Calculated properties

With PBEsol, we obtain for Ti2TaNbC4 [Pmm2, #25] a phonon-limited resistivity at 300 K of 16.2 μΩ cm.